Calculated properties

LDA gives a (100)-oriented surface of tetragonal hafnium(IV) oxide (7.2 Å slab) (remark: doubtful: it includes the strain energy of another functional's geometry) an E_surf of 1.5 J m-2.

PBE gives a substitutional P impurity at the B site (P_{B}) in tetragonal molybdenum boride (Mo₃B₂) (P4/mbm, no. 127) (substituted fraction x = 1/12) a DOS near EF (about ±0.4 eV) of 0.572 states/eV per atom.

PBEsol gives a neutral vacancy on the Ti sublattice (V_{Ti}) in orthorhombic intermetallic TiAl₂ (Cmcm, no. 63) (36-atom supercell) an average outward movement of the atoms coordinating the defect site of -0.020 angstrom and a largest displacement of a host atom of 0.150 angstrom.

GFN1-xTB (tight binding) predicts that C substituting for Ge (next to 2 Ge and 2 Si) in SiGe (I-4m2) (under -0.8% of biaxial strain in the (001) plane, 1 in 15) has a computed widest DOS gap near the Fermi level EF of 0.232 eV and a computed gap between the highest occupied and lowest unoccupied levels of 0.232 eV. Experiment gives Si0.5Ge0.5 (alloy, amorphous) an optical gap of 1.45 eV (film, hydrogenated a-Si,Ge:H, about 50 at.% Ge, glow discharge, Tauc plot).

SCAN predicts that an isolated sheet of Si₄H (outermost H replaced by Cl) has a computed band gap Eg of 1.1 eV.

r2SCAN+SOC predicts that a (110)-oriented film of intermetallic AgCuNiSn (slab thickness of about 9 Å) has a DOS near EF (about ±0.2 eV) of 0.440 states/eV per atom.

PBEsol predicts that a (001)-oriented surface of monoclinic barium tellurite (BaTeO₃) (P2₁/m, no. 11) (13.5 Å slab) has a VBM depth below vacuum of 5.1 eV.

PBE predicts that rhombohedral intermetallic NiAl₄ (R3̄m, no. 166) has a cell volume per atom of 15 A^3/atom.